Simulation summary

Q: What does PBE0-D3(BJ) give for the gas-phase reaction BMe2(NiPr2) → BMe2(NHiPr) + propene (remark: not checked against measurements)?
A: The reaction enthalpy at 298 K is 56.0 kJ/mol and the reaction entropy at 298 K and 1 bar is 201 J/(mol K).

Task: estimate the ωB97M-V//PBE0-D3(BJ) result for the gas-phase reaction La(tBu)3 → LaH(tBu)2 + Me2C=CH2 (remark: not checked against measurements).
Answer: reaction enthalpy at 298 K 95.5 kJ/mol, Gibbs energy of reaction at 298 K and 1 bar 39 kJ/mol, Gibbs energy of reaction at 500 K and 1 bar -2 kJ/mol and Gibbs energy of reaction at 700 K and 1 bar -43 kJ/mol

Task: estimate the ωB97M-V//ωB97X-D3(BJ) result for the gas-phase reaction NH3 + Si(OCH3)(OSiH3)3 → Si(OH)(OSiH3)3 + CH3NH2 (second reactant: a molecular model of a methoxy group; surface modeled: silica) (remark: not checked against measurements).
Answer: reaction enthalpy at 298 K -8.5 kJ/mol, Gibbs energy of reaction at 100 °C and 1 bar -14.5 kJ/mol, Gibbs energy of reaction at 200 °C and 1 bar -16.7 kJ/mol, Gibbs energy of reaction at 300 °C and 1 bar -19.1 kJ/mol and Gibbs energy of reaction at 400 °C and 1 bar -21.5 kJ/mol

Q: What does optB88-vdW//PBE0-D3(BJ) give for the gas-phase reaction cyclo[CH2CH2CH2CHCH] → cyclo[CH2CHCH2CHCH] + H (remark: not checked against measurements)?
A: The reaction enthalpy at 298 K is 392.6 kJ/mol.

Task: estimate the PBE0-D3(BJ) result for the gas-phase reaction Ti(OiPr)4 + NH3 → Ti(NH2)(OiPr)3 + iPrOH (remark: not checked against measurements).
Answer: reaction enthalpy at 298 K 74.3 kJ/mol and reaction entropy at 298 K and 1 bar 55 J/(mol K)

Q: What does r2SCAN-D4//ωB97X-D3(BJ) give for the gas-phase reaction MoO2Br2 + B(OH)(OSiH3)2 → MoO2(OB(OSiH3)2)Br + HBr (second reactant: a molecular model of boron's hydroxyl; surface modeled: silica) (remark: not checked against measurements)?
A: The reaction enthalpy at 298 K is 23.3 kJ/mol.

Q: What does ωB97M(2)//PBE0-D3(BJ) give for the gas-phase reaction Sb(NMe2)3 → SbH(NMe2)2 + MeN=CH2 (remark: not checked against measurements)?
A: The reaction enthalpy at 298 K is 111.3 kJ/mol.

Q: What does PBE0-D3(BJ) give for the gas-phase reaction BCl2(NHEt) → BHCl2 + HN=CHMe (remark: not checked against measurements)?
A: The reaction enthalpy at 298 K is 234.7 kJ/mol and the reaction entropy at 298 K and 1 bar is 164 J/(mol K).

Q: What does rev-vdW-DF2//PBE0-D3(BJ) give for the gas-phase reaction Al(N(CH3)2)2(EtCp) → Al(N(CH3)2)2 + EtCp (remark: not checked against measurements)?
A: The reaction enthalpy at 298 K is 284.5 kJ/mol.

Task: estimate the PBE0-D3(BJ) result for the gas-phase reaction NbH5 + H2O → NbH4(OH) + H2 (remark: not checked against measurements).
Answer: reaction enthalpy at 298 K -185.6 kJ/mol and reaction entropy at 298 K and 1 bar -35 J/(mol K)

Q: What does r2SCAN-D4//PBE0-D3(BJ) give for the gas-phase reaction InCl2(StBu) → InCl2(SH) + Me2C=CH2 (remark: not checked against measurements)?
A: The reaction enthalpy at 298 K is 77.6 kJ/mol.

Q: What does ωB97M(2)//PBE0-D3(BJ) give for the gas-phase reaction ZnCl(NHiPr) → ZnHCl + HN=CMe2 (remark: not checked against measurements)?
A: The reaction enthalpy at 298 K is 87.0 kJ/mol.

Task: estimate the PBE0-D3(BJ)//ωB97X-D3(BJ) result for the formation of MoO2(SiH2F)F from MoO2F2 and SiH2 via gas-phase insertion (remark: the same calculation in ωB97M-V missed its lab check on transition metals' reaction enthalpies; a species has a lower, rearranged form).
Answer: reaction enthalpy at 298 K -243.6 kJ/mol

Q: What does PBE0-D3(BJ)//ωB97X-D3(BJ) give for the gas-phase abstraction CoCl2 + CH3 → CoCl + CH3Cl (remark: the same calculation in ωB97M-V missed its lab check on transition metals' reaction enthalpies)?
A: The reaction enthalpy at 298 K is 50.0 kJ/mol.

Q: What does CCSD(T)//ωB97X-D3(BJ) give for the gas-phase addition MoOCl4 + NH3 → Mo(NH2)(OH)Cl4 (remark: not checked against measurements)?
A: The reaction enthalpy at 298 K is 80.1 kJ/mol.

Q: What does optB88-vdW//PBE0-D3(BJ) give for the gas-phase reaction Ir(CH2CHCH2)(CO)3 → Ir(CH2CHCH2)(CO)2 + CO (remark: not checked against measurements)?
A: The reaction enthalpy at 298 K is 76.0 kJ/mol.

Task: estimate the r2SCAN-D4//PBE0-D3(BJ) result for the gas-phase reaction Al(C2H5)I2 → AlHI2 + C2H4 (remark: the same calculation in ωB97M-V missed its lab check).
Answer: reaction enthalpy at 298 K 137.8 kJ/mol

Task: estimate the PW6B95-D3(BJ)//ωB97X-D3(BJ) result for the gas-phase reaction Si(CH3)3(NHSi(CH3)3) + B(OH)(OSiH3)2 → Si(CH3)3(OB(OSiH3)2) + Si(CH3)3(NH2) (second reactant: a molecular model of boron's hydroxyl; surface modeled: silica) (remark: not checked against measurements).
Answer: reaction enthalpy at 298 K -44.3 kJ/mol

Task: estimate the PW6B95-D3(BJ)//ωB97X-D3(BJ) result for the gas-phase ligand exchange MoOCl4 + Al(CH3)3 → MoO(CH3)Cl3 + Al(CH3)2Cl (remark: not checked against measurements).
Answer: reaction enthalpy at 298 K -83.3 kJ/mol

Task: estimate the CCSD(T)//PBE0-D3(BJ) result for the gas-phase reaction SiBrCl3 → SiBrCl2 + Cl (remark: not checked against measurements).
Answer: reaction enthalpy at 298 K 446.6 kJ/mol

Q: What does PBE0-D3(BJ)//ωB97X-D3(BJ) give for the gas-phase reaction SiCl(CH3)3 + SiH3NHSiH3 → Si(CH3)3(N(SiH3)2) + HCl (second reactant: a molecular model of an imide bridge; surface modeled: silicon nitride) (remark: not checked against measurements)?
A: The reaction enthalpy at 298 K is 38.0 kJ/mol.

Task: estimate the r2SCAN-D4//ωB97X-D3(BJ) result for the gas-phase protolysis Ir(Me-amd)(CO)2 + N2H4 → Ir(NH2NH)(CO)2 + HMe-amd (HMe-amd: N,N'-dimethylacetamidine, Me-amd: N,N'-dimethylacetamidinate) (remark: the same calculation in ωB97M-V missed its lab check on transition metals' reaction enthalpies).
Answer: reaction enthalpy at 298 K 49.9 kJ/mol

Q: What does RPBE//PBE0-D3(BJ) give for the gas-phase reaction SiH3N(CH3)2 → SiH2N(CH3)2 + H (remark: not checked against measurements)?
A: The reaction enthalpy at 298 K is 336.2 kJ/mol.

Q: What does PBE0-D3(BJ) give for the gas-phase reaction OCHCHCO → OCCHCO + H (remark: not checked against measurements)?
A: The reaction enthalpy at 298 K is 357.8 kJ/mol and the reaction entropy at 298 K and 1 bar is 121 J/(mol K).